{"formula": "chalcopyrite ZnSnAs2", "sg": "I-42d", "case": "Si substituting for As, 1 in 16", "xc": "DFT (PBEsol)", "substitution energy [eV]": 1.11}
{"formula": "W2Ru3Co3", "sg": "P-6m2, #187", "case": "neutral antisite tungsten on the cobalt sublattice, 24-atom cell", "xc": "DFT-LDA", "density of states within about 0.4 eV of the Fermi level [states/eV per atom]": 0.932}
{"formula": "Sc2MnC2", "sg": "C2/m, #12", "xc": "SOGGA", "remark": "doubtful: it includes the strain energy of another functional's geometry", "formation energy [eV per atom]": -0.44}
{"formula": "Mn2PtNi9", "sg": "Cmmm, #65", "xc": "DFT (r2SCAN)", "volume [Å³ per atom]": 11.5}
{"formula": "NiRe2O8", "sg": "P-3m1, #164", "case": "neutral oxygen-site vacancy (1-fold site), 33-atom cell, from the pure elements", "xc": "rVV10", "formation energy [eV]": 3.75}
{"formula": "TiTaMo2", "sg": "Cmcm, #63", "xc": "EAM (force field)", "remark": "without LO-TO splitting", "highest zone-center phonon frequency [cm⁻¹]": 286}
{"formula": "KRb4AuO2Te", "sg": "P4/mmm, #123", "xc": "DFT (PBEsol)", "mean electronic relative permittivity": 3.469, "long-wavelength refractive index (mean over directions)": 1.862}
{"formula": "PtCu3Zn4", "sg": "Pmma", "case": "neutral Zn-on-Pt antisite, 32-atom cell, from the pure elements", "xc": "MACE-MPA-0 (machine-learned potential)", "formation energy [eV]": 1.15}
{"formula": "InGa2Al3P6", "sg": "C2", "xc": "DFT (PBEsol)", "lowest optical phonon at the zone centre (negative if imaginary) [cm⁻¹]": 83.45}
{"formula": "LaRh6Ge3As", "sg": "P-6m2, #187", "case": "gallium incorporated on the germanium sublattice, 1 in 9", "xc": "DFT (PBEsol)", "density of states within about 0.4 eV of the Fermi level [states/eV per atom]": 0.397}
{"formula": "Hg3Zn3SeS3Te2", "sg": "Cm, #8", "xc": "DFT (r2SCAN)", "formation energy [eV per atom]": -0.44}
{"formula": "SbSe2", "sg": "C2/m, #12", "xc": "PET-MAD-S 1.6+D3(BJ) (machine-learned potential)", "formation energy [eV per atom]": -0.24}